Compound & System & Functional & Remark & Result \\
\hline
CNH2* dissociation into NH2* and C* on the Si-terminated NiSi2(111) surface & - & harmonic transition-state theory on rev-vdW-DF2 & this method missed its lab check on barriers & log10 of the forward rate constant in s⁻¹ (200 °C) 3.4; log10 of the forward rate constant in s⁻¹ (300 °C) 5.1; log10 of the forward rate constant in s⁻¹ (400 °C) 6.3; log10 of the backward rate constant in s⁻¹ (300 °C, per site at unit coverages) 3.3 \\
*Ti(N(CH3)2)2Cl2 + *AlH3 → *Ti(N(CH3)2)2Cl + *AlH3Cl on Al3Ti(110) (Al-terminated) & - & harmonic transition-state theory on rev-vdW-DF2 & this method missed its lab check on barriers & log10 of the forward rate constant in s⁻¹ (200 °C, per site at unit coverages) 6.1; log10 of the forward rate constant in s⁻¹ (300 °C, per site at unit coverages) 7.3; log10 of the forward rate constant in s⁻¹ (400 °C, per site at unit coverages) 8.2; log10 of the backward rate constant in s⁻¹ (300 °C, per site at unit coverages) 5.4 \\
the reaction (Cp)* → CHCHCHCHCH* on Mo(110) & - & harmonic transition-state theory on RPBE//rev-vdW-DF2 & - & log10 of the forward rate constant in s⁻¹ (200 °C) 6.2; log10 of the forward rate constant in s⁻¹ (300 °C) 7.4; log10 of the forward rate constant in s⁻¹ (400 °C) 8.2; log10 of the backward rate constant in s⁻¹ (300 °C) 3.1 \\
decomposition of chemisorbed or physisorbed Al(CH3)3Cl to surface-bound Al(CH3)3 and Cl on Al/Sc-terminated Al3Sc(111) & - & harmonic transition-state theory on optB88-vdW//rev-vdW-DF2 & the same calculation in rev-vdW-DF2 missed its lab check on barriers; an adsorbate has partly split; the path may rise further; only an estimate, as no saddle converged & log10 of the forward rate constant in s⁻¹ (200 °C) 10.6; log10 of the forward rate constant in s⁻¹ (300 °C) 10.8; log10 of the forward rate constant in s⁻¹ (400 °C) 11.0 \\
CHCCCHCHC* dissociation into CCHCHC* and CHC* on O-precovered Ir(211) (5.5 O/nm²) & periodic surface cell of 1.09 square nanometres & harmonic transition-state theory on rev-vdW-DF2 & this method missed its lab check on clean surfaces' barriers; the barrier may be far too high, as the top wasn't joined to the reactant; no saddle, as the path falls straight to the products & log10 of the forward rate constant in s⁻¹ (200 °C) -0.2; log10 of the forward rate constant in s⁻¹ (300 °C) 2.0; log10 of the forward rate constant in s⁻¹ (400 °C) 3.6; log10 of the backward rate constant in s⁻¹ (300 °C, per site at unit coverages) -4.2 \\
reaction Co(CH3C(O)CHC(CH2)O)(acac)* → Co(acac)* + CH3C(O)CHC(CH2)O* on Si-terminated CoSi2(111) & acac: acetylacetonate & harmonic transition-state theory on r2SCAN+rVV10//rev-vdW-DF2 & the same calculation in rev-vdW-DF2 missed its lab check on barriers; the barrier may be too low, as DFT didn't follow the whole path; the barrier may be far too high, as the path may not begin at the reactant's lowest pose & log10 of the forward rate constant in s⁻¹ (200 °C) 11.6; log10 of the forward rate constant in s⁻¹ (300 °C) 11.9; log10 of the forward rate constant in s⁻¹ (400 °C) 12.1; log10 of the backward rate constant in s⁻¹ (300 °C, per site at unit coverages) 5.9 \\
NiCl* + H* → Ni* + HCl* on Ni/Si-terminated NiSi(111) & - & harmonic transition-state theory on optB88-vdW//rev-vdW-DF2 & the same calculation in rev-vdW-DF2 missed its lab check on barriers & log10 of the forward rate constant in s⁻¹ (200 °C, per site at unit coverages) -9.1; log10 of the forward rate constant in s⁻¹ (300 °C, per site at unit coverages) -5.1; log10 of the forward rate constant in s⁻¹ (400 °C, per site at unit coverages) -2.3; log10 of the backward rate constant in s⁻¹ (300 °C, per site at unit coverages) 8.7 \\
H-transfer step from adsorbed Ru(OH) to the Ru(10-15) surface, Ru(OH)* → RuO* + H* & - & harmonic transition-state theory on optB88-vdW//rev-vdW-DF2 & the same calculation in rev-vdW-DF2 missed its lab check on barriers & log10 of the forward rate constant in s⁻¹ (200 °C) 3.8; log10 of the forward rate constant in s⁻¹ (300 °C) 5.5; log10 of the forward rate constant in s⁻¹ (400 °C) 6.7; log10 of the backward rate constant in s⁻¹ (300 °C, per site at unit coverages) 1.2 \\